Simulation summary

Ca2Mg2Cu (R-3m), (11-20) surface, 5.2 Å film / r2SCAN / surface energy 0.64 J/m²
Al₂CoSi₂ (C2/m), (010) surface, 5.5 Å thick / r2SCAN / surface energy 1.48 J/m²
GdPtP (P-6m2), (11-20) surface, 4.1 Å film / r2SCAN (remark: doubtful: it includes the strain energy of another functional's geometry) / surface energy 1.51 J/m²
Zr2TiRh3 (Immm), (001) surface, 14.6 Å film / r2SCAN / surface energy 1.60 J/m²
CdSnAsSb (Cc), (010) surface, 13.4 Å film / HSE06 (remark: doubtful: it includes the strain energy of another functional's geometry) / surface energy 0.46 J/m²
PdRh₄Mg₅ (P4/mmm), (110) surface, 6.6 Å thick / MS1 (remark: doubtful: it includes the strain energy of another functional's geometry) / surface energy 1.70 J/m²
TlCdCrCl6 (P312), (11-20) surface, 9.7 Å film / optB88-vdW (remark: doubtful: it includes the strain energy of another functional's geometry) / surface energy 0.37 J/m²
Co2CuAl3 (P4/mmm), (110) surface, 10.0 Å film / MACE-MPA-0 (machine-learned potential) / surface energy 1.68 J/m²